DFT-PBEsol gives rhombohedral GaLu2InO6 (#146) a conduction-band effective mass of 0.34 m0.

DFT (r2SCAN) predicts that monoclinic ScIn4AlN6 (#6) has a conduction-band effective mass of 0.15 m0.

PBE+D3(BJ) gives trigonal Sn3Hf3S6TeSe5 (#157) (remark: doubtful: the gap is so narrow that the bands may be inverted) a conduction-band effective mass of 0.53 m0.

PBE+D3(BJ) gives a sheet of WMoS3Se (Pm) (3 layers) (remark: doubtful) a conduction-band effective mass of 0.51 m0.

DFT (r2SCAN) gives SnGeSi2O8 (Imm2) a conduction-band effective mass of 0.33 m0.

vdW-DF-cx predicts that a sheet of In2SeS (Cm) (2 layers) has a conduction-band effective mass of 0.18 m0.

PBEsol+D3(BJ) predicts that hexagonal Al2SeS (#186) has a conduction-band effective mass of 0.46 m0.

DFT (LDA) gives monoclinic W3MoS4Te2Se2 (#6) a conduction-band effective mass of 0.53 m0.

DFT-PBE predicts that Na2TaNbO6 (R3) has a conduction-band effective mass of 0.73 m0.

DFT-PBEsol predicts that monoclinic Al2In2GaAs5 (#6) has a conduction-band effective mass of 0.04 m0.

r²SCAN+D3(BJ) predicts that a sheet of WSeTe (P-3m1) (2 layers) has a conduction-band effective mass of 0.36 m0.

PBE+D3 predicts that In4AlGa3O12 (R3) has a conduction-band effective mass of 0.19 m0.

rSCAN gives triclinic HfZr2SnO8 (#2) a conduction-band effective mass of 0.57 m0.

DFT-PBE gives monoclinic Ge3SnSi2N8 (#6) a conduction-band effective mass of 0.29 m0.

r²SCAN+D3(BJ) gives tetragonal PbF4 (lead tetrafluoride) (#139) a conduction-band effective mass of 0.67 m0.

DFT (LDA) gives monoclinic HfSSe (#12) (remark: doubtful: the gap is so narrow that the bands may be inverted) a conduction-band effective mass of 0.39 m0.

DFT-PBE gives monoclinic BaSe2 (barium diselenide) (#15) a conduction-band effective mass of 0.15 m0.

DFT (r2SCAN) gives rhombohedral ScGaIn2O6 (#146) a conduction-band effective mass of 0.31 m0.

DFT-PBEsol predicts that orthorhombic Cs2Pb2Cl3I2Br (#47) has a conduction-band effective mass of 0.16 m0.

DFT-PBEsol gives tetragonal Ca2ScVO6 (#87) a conduction-band effective mass of 0.94 m0.

DFT-PBEsol predicts that a sheet of Mo2TeSSe2 has a conduction-band effective mass of 1.05 m0.

DFT-PBE predicts that monoclinic HfZrGeTiO8 (#3) (remark: doubtful) has a conduction-band effective mass of 1.28 m0.

rev-vdW-DF2 gives trigonal InGaSe2 (#164) (remark: doubtful: the gap is so narrow that the bands may be inverted) a conduction-band effective mass of 0.07 m0.

r²SCAN+rVV10 gives a sheet of orthorhombic germanium selenide (2-layer-thick film) a conduction-band effective mass of 0.18 m0.